HSE06 run on CaCuSn (Pnma), neutral Ca interstitial (Ca_i), 24-atom cell, from the pure elements (remark: doubtful: it includes the strain energy of another functional's geometry) finished: formation energy = 2.80 eV
HSE06 run on ordered ScAs0.375P0.125Sb0.5 (I4/mmm) finished: calculated band gap = 0.00 eV
HSEsol run on NdNi2Sb2 (P4/nmm) finished: net magnetic moment = 0.75 μB/atom
HSE06 run on Mg2CuInS4 (I-42m) finished: calculated band gap = 2.47 eV
PET-OMAD-S+D3(BJ) (machine-learned potential) run on Cu2Ga2Se3Te (C2) finished: formation energy = -0.32 eV/atom
rev-vdW-DF2 run on Nb2IrS6 (C2/m), freestanding sheet, 2 layers finished: cleavage energy = 0.36 J/m2
r²SCAN run on ordered Sn0.1875Ge0.8125 (Cm), neutral vacant Ge site (VGe) (site 7 of 13), 48-atom cell, Sn-rich (remark: doubtful: a label or description may not fit the structure that was computed) finished: formation energy = 2.36 eV
r²SCAN run on ordered Ca3Si0.5Ge0.5N3 (R3) finished: formation energy = -1.15 eV/atom
GGA-PBEsol run on NbRh(101) surface (P4/mmm), 9.1 Å film finished: density of states within about 0.2 eV of the Fermi level = 0.981 states/eV per atom
HSE06 run on Ge6SSeTe4 (Pm), neutral vacant Ge site (VGe) (next to 2 S, 2 Se and 2 Te), 24-atom cell finished: calculated widest gap near the Fermi level = 0.583 eV, calculated gap between filled and empty levels = 0.000 eV
r²SCAN run on HfPd5In4(101) surface (P4/mmm), 9.7 Å film finished: work function = 4.49 eV
HSE06 run on Sr2IrCoSi2 (P-4m2), Ru substituting for Ir, 1 in 4 (remark: doubtful: it includes the strain energy of another functional's geometry) finished: substitution energy = 0.63 eV
HSE06 run on ScInZnSe3 (P21/m), (100) surface, 14.6 Å film finished: calculated smallest direct gap = 2.153 eV
HSE06 run on CaY4Rh5 (P4/mmm) finished: density of states within about 0.2 eV of the Fermi level = 0.325 states/eV per atom
PBEsol+DMFT run on IrCo (P-6m2) finished: largest lasting moment of a d shell in the paramagnet = 0.747 μB, largest instantaneous moment of a d shell = 1.645 μB, mass enhancement of the quasiparticles = 1.932
SOGGA run on ScNbCo2Sb2 (Pmn21) (remark: doubtful: it includes the strain energy of another functional's geometry) finished: formation energy = -0.67 eV/atom